Computed values

rhombohedral Ge2SiC (R3m), (11-20) surface, film thickness 3.5 Å by PBE+D3(BJ) => ionization energy 4.84 eV
tetragonal KNaH2 (P4/mmm), (110) surface, film thickness 12.8 Å by GGA-PBEsol => ionization energy 3.67 eV
orthorhombic CsRbO2 (Imm2), (100) surface, film thickness 6.3 Å by r²SCAN => ionization energy 2.00 eV
rhombohedral InSbSeTe2 (R3m), 2D form, N = 2 layers by PBE+D3(BJ) (remark: doubtful) => ionization energy 4.37 eV